Computed values

formula	symmetry	system	method	result
MnSiP	C2/m	-	r2SCAN	formation enthalpy -0.29 eV atom⁻¹
RbSb(BF4)F3	P21	-	r2SCAN	atomic volume 19.5 Å³/atom
VTl3Se4	I-43m, cubic	-	r2SCAN+rVV10	volumetric mass density 7.05 g/cm³; energy above the lowest-energy combination of other phases -48 meV/atom; crystal binding energy relative to isolated atoms 3.48 eV atom⁻¹
ThP2	P21/m, monoclinic	temperature: 300	Boltzmann equation in PET-MAD, on a structure that the potential relaxed and DFT didn't	avg. phonon linewidth/frequency (300 K, BTE, ML potential) 11.2 %
Pb6(Te2O6)(TeO3)2Br4	C2/m	-	G0W0 with spin-orbit coupling	calculated bandgap energy 3.97 eV
WNa4Cs2O6	P-3m1, trigonal	-	r2SCAN	formation enthalpy -1.90 eV atom⁻¹
Y2O2IBr	R3m, rhombohedral	-	HSE06	calculated bandgap energy 3.19 eV
calcite-type aluminum orthoborate	R-3c, rhombohedral	-	r2SCAN+rVV10	static ε_r 8.0